DFT results

| crystal | system | theory | remark | result |
|---|---|---|---|---|
| reaction Ru(PhEt)(chd)* → Ru(PhEt)* + chd* on Ru(0001) precovered with 1.3 PhEt per nm² | 1.59 nm² cell, PhEt: ethylbenzene, chd: 1,3-cyclohexadiene | harmonic transition-state theory on optB88-vdW//rev-vdW-DF2 | the same calculation in rev-vdW-DF2 missed its lab check on clean surfaces' barriers; the path may rise further; only an estimate, as no saddle converged; may be too fast, as any rise to the separated fragments isn't counted | log10 of the forward rate coefficient in s⁻¹ at 200 °C 3.1; log10 of the forward rate coefficient in s⁻¹ at 300 °C 4.6; log10 of the forward rate coefficient in s⁻¹ at 400 °C 5.8 |
| reaction SiH2* → SiH* + H* on Si-terminated ZrSi2(021) (axes c < a < b) | - | harmonic transition-state theory on optB88-vdW//rev-vdW-DF2 | the same calculation in rev-vdW-DF2 missed its lab check on barriers | log10 of the forward rate coefficient in s⁻¹ at 200 °C 10.6; log10 of the forward rate coefficient in s⁻¹ at 300 °C 11.0; log10 of the forward rate coefficient in s⁻¹ at 400 °C 11.4; log10 of the reverse reaction rate per site in s⁻¹ at unit coverages and 300 °C 6.6 |
| loss of one H atom from adsorbed CH3CHCHC to the surface, forming CH2CHCHC* and H*, on Si-terminated TiSi2 (C54) (111) | - | harmonic transition-state theory on optB88-vdW//rev-vdW-DF2 | the same calculation in rev-vdW-DF2 missed its lab check on barriers; the surface itself rearranges | log10 of the forward rate coefficient in s⁻¹ at 200 °C 1.6; log10 of the forward rate coefficient in s⁻¹ at 300 °C 3.6; log10 of the forward rate coefficient in s⁻¹ at 400 °C 5.0; log10 of the reverse reaction rate per site in s⁻¹ at unit coverages and 300 °C 4.5 |
| reaction CH3C(CH2)O* + O* → CH3C(CH)O* + OH* on the Mo(110) surface | - | harmonic transition-state theory on optB88-vdW//rev-vdW-DF2 | the same calculation in rev-vdW-DF2 missed its lab check on barriers | log10 of the forward rate constant in s⁻¹ at 200 °C, per site at unit coverages -0.8; log10 of the forward rate constant in s⁻¹ at 300 °C, per site at unit coverages 1.6; log10 of the forward rate constant in s⁻¹ at 400 °C, per site at unit coverages 3.3; log10 of the reverse reaction rate per site in s⁻¹ at unit coverages and 300 °C 7.7 |
| reaction CHC* + O* → C2* + OH* on the Cu(111) surface | - | harmonic transition-state theory on rev-vdW-DF2 | this method missed its lab check on barriers | log10 of the forward rate constant in s⁻¹ at 200 °C, per site at unit coverages 4.9; log10 of the forward rate constant in s⁻¹ at 300 °C, per site at unit coverages 6.4; log10 of the forward rate constant in s⁻¹ at 400 °C, per site at unit coverages 7.4; log10 of the reverse reaction rate per site in s⁻¹ at unit coverages and 300 °C 6.3 |
| the reaction MeCpH* → (MeCp)* + H* on Si-terminated PtSi(011) (axes b < a < c) | MeCpH: 1-methylcyclopentadiene | harmonic transition-state theory on rev-vdW-DF2 | this method missed its lab check on barriers | log10 of the forward rate coefficient in s⁻¹ at 200 °C 2.2; log10 of the forward rate coefficient in s⁻¹ at 300 °C 4.3; log10 of the forward rate coefficient in s⁻¹ at 400 °C 5.9; log10 of the reverse reaction rate per site in s⁻¹ at unit coverages and 300 °C 4.3; log10 of the reactive sticking coefficient at 300 °C 0.0 |
| the reaction Al(CH3CH(CH2)CH3)* + H* → Al* + CH3CH(CH3)CH3* on Al/Rh-terminated RhAl(110) | - | harmonic transition-state theory on RPBE//rev-vdW-DF2 | - | log10 of the forward rate constant in s⁻¹ at 200 °C, per site at unit coverages -6.5; log10 of the forward rate constant in s⁻¹ at 300 °C, per site at unit coverages -3.1; log10 of the forward rate constant in s⁻¹ at 400 °C, per site at unit coverages -0.7; log10 of the reverse reaction rate per site in s⁻¹ at unit coverages and 300 °C 3.4 |
| elementary step CHNC(CH3)NC* + * → CNC(CH3)NC* + H* on Co(0001) | - | harmonic transition-state theory on rev-vdW-DF2 | this method missed its lab check on barriers | log10 of the forward rate coefficient in s⁻¹ at 200 °C 12.5; log10 of the forward rate coefficient in s⁻¹ at 300 °C 12.8; log10 of the forward rate coefficient in s⁻¹ at 400 °C 13.0; log10 of the reverse reaction rate per site in s⁻¹ at unit coverages and 300 °C 6.4 |
| the reaction AlI3* → AlI2* + I* on Al/Ir-terminated IrAl(110) | - | harmonic transition-state theory on RPBE//rev-vdW-DF2 | it probably has a faster way to split | log10 of the forward rate coefficient in s⁻¹ at 200 °C 11.7; log10 of the forward rate coefficient in s⁻¹ at 300 °C 11.9; log10 of the forward rate coefficient in s⁻¹ at 400 °C 11.9; log10 of the reverse reaction rate per site in s⁻¹ at unit coverages and 300 °C 11.1; log10 of the reactive sticking coefficient at 300 °C 0.0 |
| reaction Mo((CH3)3CN)2(N(CH3)2)2* → Mo((CH3)3CN)(N(CH3)2)2* + (CH3)3CN* on Si-terminated tetragonal MoSi2(112) | - | harmonic transition-state theory on RPBE//rev-vdW-DF2 | only an estimate, as no saddle converged | log10 of the forward rate coefficient in s⁻¹ at 200 °C -8.0; log10 of the forward rate coefficient in s⁻¹ at 300 °C -4.4; log10 of the forward rate coefficient in s⁻¹ at 400 °C -1.9; log10 of the reverse reaction rate per site in s⁻¹ at unit coverages and 300 °C -19.5; log10 of the reactive sticking coefficient at 300 °C -27.9 |
| reaction MoCp(NH)* → Mo(NH)* + (Cp)* on Mo/N-terminated β-Mo2N(001) | - | harmonic transition-state theory on rev-vdW-DF2 | this method missed its lab check on barriers; the saddle has no imaginary mode on a rigid slab; close to its periodic image, so may depend on the cell's size; a much lower path may exist; DFT didn't follow the whole path | log10 of the forward rate coefficient in s⁻¹ at 200 °C -5.1; log10 of the forward rate coefficient in s⁻¹ at 300 °C -2.1; log10 of the forward rate coefficient in s⁻¹ at 400 °C 0.1 |
| AlBr2Cl* → AlBr2* + Cl* step on the Al-terminated γ-TiAl(110) slab | - | harmonic transition-state theory on rev-vdW-DF2 | this method missed its lab check on barriers | log10 of the forward rate coefficient in s⁻¹ at 200 °C 10.9; log10 of the forward rate coefficient in s⁻¹ at 300 °C 11.3; log10 of the forward rate coefficient in s⁻¹ at 400 °C 11.5; log10 of the reverse reaction rate per site in s⁻¹ at unit coverages and 300 °C 11.8; log10 of the reactive sticking coefficient at 300 °C 0.0 |
| the reaction Ni(acac)* + H* → Ni* + Hacac* on Ni/Si-terminated NiSi(111) | Hacac: acetylacetone (enol), acac: acetylacetonate | harmonic transition-state theory on RPBE//rev-vdW-DF2 | the barrier may be far too high, as the path may not begin at the reactant's lowest pose | log10 of the forward rate constant in s⁻¹ at 200 °C, per site at unit coverages 0.4; log10 of the forward rate constant in s⁻¹ at 300 °C, per site at unit coverages 2.5; log10 of the forward rate constant in s⁻¹ at 400 °C, per site at unit coverages 4.0; log10 of the reverse reaction rate per site in s⁻¹ at unit coverages and 300 °C 13.1 |
| elementary step CFO* + * → CO* + F* on W(110) | - | harmonic transition-state theory on rev-vdW-DF2 | this method missed its lab check on barriers | log10 of the forward rate coefficient in s⁻¹ at 200 °C 10.1; log10 of the forward rate coefficient in s⁻¹ at 300 °C 10.6; log10 of the forward rate coefficient in s⁻¹ at 400 °C 11.0; log10 of the reverse reaction rate per site in s⁻¹ at unit coverages and 300 °C -0.8 |
| CH3NH* → CH3* + NH* on TaN(10-11) (ε phase, N-term.) | - | harmonic transition-state theory on RPBE//rev-vdW-DF2 | - | log10 of the forward rate coefficient in s⁻¹ at 200 °C -0.7; log10 of the forward rate coefficient in s⁻¹ at 300 °C 1.7; log10 of the forward rate coefficient in s⁻¹ at 400 °C 3.4; log10 of the reverse reaction rate per site in s⁻¹ at unit coverages and 300 °C -8.5 |
| reaction RuCp2* → Ru(cyclo[CCHCHCHCH])(Cp)* + H* on Al-terminated RuAl(100) precovered with 5.0 C2H5 per nm² | 1.61 nm² of surface per periodic cell | harmonic transition-state theory on r2SCAN+rVV10//rev-vdW-DF2 | the same calculation in rev-vdW-DF2 missed its lab check on clean surfaces' barriers; may be too fast, as any rise to the separated fragments isn't counted | log10 of the forward rate coefficient in s⁻¹ at 200 °C -7.5; log10 of the forward rate coefficient in s⁻¹ at 300 °C -4.1; log10 of the forward rate coefficient in s⁻¹ at 400 °C -1.7; log10 of the reactive sticking probability at 300 °C, assuming no blocking by the layer -16.1 |
| SiFI(ads) → SiF(ads) + I(ads) on Si-terminated RhSi(011) (MnP type, axes b < a < c) | - | harmonic transition-state theory on optB88-vdW//rev-vdW-DF2 | the same calculation in rev-vdW-DF2 missed its lab check on barriers | log10 of the forward rate coefficient in s⁻¹ at 200 °C 8.9; log10 of the forward rate coefficient in s⁻¹ at 300 °C 9.6; log10 of the forward rate coefficient in s⁻¹ at 400 °C 10.1; log10 of the reverse reaction rate per site in s⁻¹ at unit coverages and 300 °C 9.9 |
| elementary step CH3CH* + * → CH2CH* + H* on Ir(211) | - | harmonic transition-state theory on optB88-vdW//rev-vdW-DF2 | the same calculation in rev-vdW-DF2 missed its lab check on barriers | log10 of the forward rate coefficient in s⁻¹ at 200 °C 9.7; log10 of the forward rate coefficient in s⁻¹ at 300 °C 10.1; log10 of the forward rate coefficient in s⁻¹ at 400 °C 10.5; log10 of the reverse reaction rate per site in s⁻¹ at unit coverages and 300 °C 5.7 |
| reaction Rh(CH2CHCHCH2)(Cp)* + O* → Rh(CH2CHCHCH2)* + cyclo[CH(O)CHCHCHCH]* on Rh(111) | - | harmonic transition-state theory on rev-vdW-DF2 | this method missed its lab check on barriers; a lower path, on which other bonds change too, may exist; only an estimate, as no saddle converged | log10 of the forward rate constant in s⁻¹ at 200 °C, per site at unit coverages -3.4; log10 of the forward rate constant in s⁻¹ at 300 °C, per site at unit coverages -0.6; log10 of the forward rate constant in s⁻¹ at 400 °C, per site at unit coverages 1.3; log10 of the reverse reaction rate per site in s⁻¹ at unit coverages and 300 °C 3.5 |
| loss of one H atom from adsorbed CH3CH(CH3)CH3 to the surface, forming CH3CH(CH2)CH3* and H*, on Al-terminated Al3Ta(110) | - | harmonic transition-state theory on rev-vdW-DF2 | this method missed its lab check on barriers | log10 of the forward rate coefficient in s⁻¹ at 200 °C -4.0; log10 of the forward rate coefficient in s⁻¹ at 300 °C -1.2; log10 of the forward rate coefficient in s⁻¹ at 400 °C 0.8; log10 of the reverse reaction rate per site in s⁻¹ at unit coverages and 300 °C 3.7; log10 of the reactive sticking coefficient at 300 °C -13.5 |
| the reaction Si3H8* → SiH3SiH2SiH2* + H* on Si-terminated NbSi2(10-12) | - | harmonic transition-state theory on rev-vdW-DF2 | this method missed its lab check on barriers; it probably has a faster way to split | log10 of the forward rate coefficient in s⁻¹ at 200 °C 13.0; log10 of the forward rate coefficient in s⁻¹ at 300 °C 13.0; log10 of the forward rate coefficient in s⁻¹ at 400 °C 13.0; log10 of the reverse reaction rate per site in s⁻¹ at unit coverages and 300 °C 6.7; log10 of the reactive sticking coefficient at 300 °C 0.0 |
| HCO* → CO* + H* on N/Ti-terminated TiN(100) | - | harmonic transition-state theory on r2SCAN+rVV10//rev-vdW-DF2 | the same calculation in rev-vdW-DF2 missed its lab check on barriers | log10 of the forward rate coefficient in s⁻¹ at 200 °C 9.7; log10 of the forward rate coefficient in s⁻¹ at 300 °C 10.5; log10 of the forward rate coefficient in s⁻¹ at 400 °C 11.1; log10 of the reverse reaction rate per site in s⁻¹ at unit coverages and 300 °C 10.0 |
| the reaction CH3NHCHCH2* → CH3NHCCH2* + H* on Co/Si-terminated CoSi(100) | - | harmonic transition-state theory on r2SCAN+rVV10//rev-vdW-DF2 | the same calculation in rev-vdW-DF2 missed its lab check on barriers; the slab's lower magnetic state isn't used | log10 of the forward rate coefficient in s⁻¹ at 200 °C 6.0; log10 of the forward rate coefficient in s⁻¹ at 300 °C 7.4; log10 of the forward rate coefficient in s⁻¹ at 400 °C 8.4; log10 of the reverse reaction rate per site in s⁻¹ at unit coverages and 300 °C 10.0; log10 of the reactive sticking coefficient at 300 °C 0.0 |
| elementary step CHOH* + * → HCO* + H* on θ-CuAl2(001) with Al termination | - | harmonic transition-state theory on optB88-vdW//rev-vdW-DF2 | the same calculation in rev-vdW-DF2 missed its lab check on barriers | log10 of the forward rate coefficient in s⁻¹ at 200 °C 6.3; log10 of the forward rate coefficient in s⁻¹ at 300 °C 7.5; log10 of the forward rate coefficient in s⁻¹ at 400 °C 8.3; log10 of the reverse reaction rate per site in s⁻¹ at unit coverages and 300 °C 1.2 |
| reaction Ti(CH3CH(CH3)O)2* → Ti(CH3CH(CH3)O)* + CH3CH(CH3)O* on Al-terminated Al3Ti(110) | - | harmonic transition-state theory on optB88-vdW//rev-vdW-DF2 | the same calculation in rev-vdW-DF2 missed its lab check on barriers; the program warned about an electronic state | log10 of the forward rate coefficient in s⁻¹ at 200 °C 0.8; log10 of the forward rate coefficient in s⁻¹ at 300 °C 2.9; log10 of the forward rate coefficient in s⁻¹ at 400 °C 4.4; log10 of the reverse reaction rate per site in s⁻¹ at unit coverages and 300 °C 9.6 |
| reaction Ni(Me-amd)2* + H* → Ni(Me-amd)* + HMe-amd* on Al/Ni-terminated NiAl(110) | HMe-amd: N,N'-dimethylacetamidine, Me-amd: N,N'-dimethylacetamidinate | harmonic transition-state theory on RPBE//rev-vdW-DF2 | the saddle is only one stage's, and another may be higher; DFT didn't follow the whole path | log10 of the forward rate constant in s⁻¹ at 200 °C, per site at unit coverages -2.2; log10 of the forward rate constant in s⁻¹ at 300 °C, per site at unit coverages 0.4; log10 of the forward rate constant in s⁻¹ at 400 °C, per site at unit coverages 2.1; log10 of the reverse reaction rate per site in s⁻¹ at unit coverages and 300 °C 4.4 |